First-principles data

r2SCAN+rVV10 run on TlAlO2 [R32] finished: magnetic moment = 0.00 μB per atom
r2SCAN run on AlSiPN4 [R-3] finished: calculated Eg^dir = 5.11 eV
vdW-DF-cx run on Re2PS4I2 [P-1] finished: average volume per atom = 27.5 Å³ per atom
r2SCAN, Reuss's bound at 300 K run on CuBe3AlO5 [P3m1] finished: r2SCAN-calculated K_Reuss at room temperature = 199.3 GPa
HSE06 run on RuBeSi [I4mm] finished: calculated VBM–CBM gap = 0.47 eV
r2SCAN run on Ta3C2 [P-3m1], (01-17)-oriented surface finished: work function = 4.00 eV
r2SCAN+rVV10 run on HfAs [R3m] finished: formation enthalpy = -1.13 eV/atom
r2SCAN run on ordered Mg2Cd0.5Zn0.5N2 [P4/mmm] finished: formation enthalpy = -0.59 eV/atom
Boltzmann equation in r2SCAN run on zinc-blende GaAs [F-43m] finished: relative coherence contribution to the lattice thermal conductivity at room temperature (BTE, r2SCAN) = 0.28 %, ratio of maximum to minimum directional lattice thermal conductivity at room temperature from the Boltzmann transport equation with the r2SCAN functional = 1.00, lattice thermal conductivity along the least conductive direction at room temperature (BTE, r2SCAN) = 44.31 W/(m·K), average phonon linewidth-to-frequency ratio at room temperature from the Boltzmann transport equation with r2SCAN = 0.47 %, average lattice thermal conductivity at room temperature from the Boltzmann transport equation with r2SCAN = 44.31 W/(m·K) [experiment: thermal conductivity 45.5 W/(m K) (zincblende, 300 K)]
r2SCAN run on TiWN2 [P4/mmm] finished: avg. imaginary dielectric constant from band-to-band transitions (800–2500 nm) = 36.8, average 700–1350 nm optical absorption per particle volume for a small spherical nanoparticle in water = 1.0 μm² per μm³, average 400–700 nm optical absorption per particle volume for a small spherical nanoparticle in water = 22.0 μm² per μm³
r2SCAN run on GdFeNi2 [Cm] finished: average volume per atom = 14.9 Å³ per atom
r2SCAN+U run on copper(II) tantalate (CuTa2O6) [C2/m] finished: magnetic moment = 0.00 μB per atom
r2SCAN run on Mg2Hf(CN2)N2 [P-3m1] finished: G-modulus = 51 GPa, Young modulus = 137 GPa
HSE06 run on MgSc2O4 [Fd-3m] finished: calculated Eg^dir = 5.73 eV
strained cells' stresses (r2SCAN) run on α-Al2O3 [R-3c], temperature: 300, bands: hse06, carriers: electrons, doping: 19 finished: longitudinal modulus M passed to AMSET = 476 GPa
r2SCAN with the coupling to phonons run on Sc8O5N [P4/mmm], spin-orbit: if heavy finished: r2SCAN electronic specific heat coefficient γ, including any spin-orbit correction = 32.24 mJ/(mol K²)